Simulation summary

1. dicobalt hexacarbonyl tert-butylacetylene adsorbed on amorphous SiO2 with 4.1 Si-CH3 per nm², coverage 0.69 per nm², intact: RPBE-D3//r²SCAN+rVV10 (remark: not checked against measurements; one small patch, and a learned potential made the glass) E_ad (negative values indicate attraction to the surface) -0.75 eV